First-principles data

Q: What does LDA give for Cd2OS(0 1 0) [Cm] (3.9 Å slab)?
A: The ionization potential (IP) is 6.16 eV.

Task: estimate the HSE result for SrAg2GeS4 [Pmn21].
Answer: heat of formation -0.83 eV/atom

Q: What does HSE give for NbCoGe(0 0 1) [Pnma] (10.6 Å slab)?
A: The calculated band gap is 0.00 eV.

Task: estimate the AM05 result for Ti6Ga2C(1 1 1) [Fm-3m] (18.7 Å slab).
Answer: work function Φ 3.79 eV

Q: What does GGA-PBEsol give for HfFe4Ge2 [P42/mnm]?
A: The elastic constant C13 is 163.5 GPa, the elastic constant C33 is 288.2 GPa, the elastic constant C44 is 121.1 GPa, the largest on-site spin moment is 0.984 μ_B, the Poisson's ratio (Voigt–Reuss–Hill average) is 0.312 and the polycrystalline longitudinal elastic wave velocity v_l is 5.634 km/s.

Task: estimate the HSE result for KTlCu2Cl4(0 1 0) [I222] (18.4 Å slab).
Answer: calculated band gap 4.08 eV

Task: estimate the GGA-PBEsol result for Ag6Cu [Fmmm].
Answer: calculated band gap 0.00 eV

Q: What does HSE give for K2AgAuC4 [Pmmm]?
A: The energy relative to the composition-weighted average of KAgC2 and KAuC2 in their P42/mmc forms is -0.504 meV/atom.

Task: estimate the AM05 result for YCuIn5 [P4/mmm].
Answer: DOS near E_F (about ±0.4 eV) 0.433 states/eV per atom

Q: What does HISS give for a neutral Pt monovacancy (site 1 of 3) in Ca2HfPt4Ga3 [P-4m2] (simulation box of 30 atoms)?
A: The DOS near E_F (about ±0.4 eV) is 0.413 states/eV per atom.

Task: estimate the HSE result for RbKMgH4(1 0 0) [I4mm] (10.1 Å slab).
Answer: ionization potential (IP) 4.07 eV

Q: What does HISS give for ScZrCoGe2 [C2/m]?
A: The DOS near E_F (about ±0.4 eV) is 0.260 states/eV per atom.

Q: What does PBEsol+D3 give for a neutral S monovacancy (site 3 of 3) in GaS [C2/m] (36-atom cell, S-rich growth conditions) (remark: doubtful: it includes the strain energy of another functional's geometry)?
A: The ΔE_f is 2.85 eV.

Task: estimate the HSE result for the (001) surface of InHBr [C2/m] (17.9 Å film) (remark: doubtful: it includes the strain energy of another functional's geometry).
Answer: surface energy per unit area 0.06 J/m²

Q: What does r²SCAN give for a neutral Pt monovacancy in Hf2PtSi2 [P4/mbm] (simulation box of 40 atoms)?
A: The DOS near E_F (about ±0.4 eV) is 0.350 states/eV per atom.

Q: What does PET-OMat-S (machine-learned potential) give for a neutral La interstitial in La3Te2S [P-3m1] (24-atom cell, chemical potentials of the pure elements)?
A: The ΔE_f is 3.82 eV.

Q: What does HISS give for rhombohedral SrUO4(11-20) (5.8 Å slab)?
A: The calculated band gap is 4.08 eV.

Task: estimate the GGA-PBEsol result for Zr-site W in Zr6PtIn [Pm-3] (site fraction 1/24).
Answer: DOS near E_F (about ±0.4 eV) 0.947 states/eV per atom

Q: What does GGA-PBEsol give for the (100) surface of CrAl [P4/nmm] (11.9 Å film)?
A: The DOS near E_F (about ±0.2 eV) is 0.689 states/eV per atom.

Q: What does r²SCAN give for a neutral Ga monovacancy (site 1 of 2) in Ga2AlN3 [Cc] (simulation box of 36 atoms)?
A: The net magnetic moment of the simulation cell (spin only) is 3 μ_B and the largest on-site spin moment is 0.572 μ_B.

Task: estimate the optPBE-vdW result for a neutral Ag monovacancy (site 1 of 2) in ScAg2GaS4 [I-4] (32-atom cell, chemical potentials of the pure elements) (remark: doubtful: it includes the strain energy of another functional's geometry).
Answer: ΔE_f 0.95 eV

Q: What does r²SCAN give for Li substituting for Cu (site 3 of 8) in PdCu19 [P4/mmm] (5.26% Li)?
A: The mean distance between the dopant and its 12 nearest neighbours is 2.545 Å and the ΔV/V (per-atom volumes) is 0.309 %.

Task: estimate the r²SCAN result for a (001)-oriented slab of EuVO4 (thickness ≈ 11 Å, S substituted for the outermost O).
Answer: calculated band gap 0.00 eV

Task: estimate the GGA-PBEsol result for Sc4Bi4TeSe3 [I4mm].
Answer: atomic volume 24.8 Å³ per atom

Task: estimate the r²SCAN result for Ga2Al2NP3 [R3m].
Answer: calculated min. direct gap 0.422 eV

Q: What does HSE give for a neutral Ti monovacancy (site 1 of 2) in Ti4GaAlN2 [P-6m2] (simulation box of 32 atoms)?
A: The DOS near E_F (about ±0.4 eV) is 0.297 states/eV per atom.

Q: What does RS-DDH give for a neutral Fr vacancy in FrYO2 [P63/mmc] (32-atom cell)?
A: The calculated energy of the lowest unoccupied state relative to the highest occupied state is 0.000 eV.

Q: What does r²SCAN give for a neutral Hf vacancy (8-fold site) in Hf2CoCu3Al2 [P3m1] (32-atom cell)?
A: The mean outward NN displacement Δr around the defect is -0.024 Å and the largest host-atom relaxation distance is 0.082 Å.

Q: What does HSEsol give for Y3Ga2Ge2 [C2/m]?
A: The atomic volume is 21.5 Å³ per atom.

Task: estimate the PET-OMat-S (machine-learned potential) result for HfNbAg2Ge4 [Imma].
Answer: atomic volume 17.6 Å³ per atom

Q: What does GGA-PBEsol give for a neutral Ag-on-La antisite defect (next to 4 Ag, 1 Al and 9 La) in La4AgAl [P4/mmm] (simulation box of 24 atoms)?
A: The DOS near E_F (about ±0.4 eV) is 1.039 states/eV per atom.

Q: What does GGA-PBEsol give for TlHClBr(0 1 0) [Cm] (10.0 Å slab)?
A: The film thickness measured between the outermost atomic centers is 7.933 Å and the minimum atomic pair distance r_min is 1.379 Å.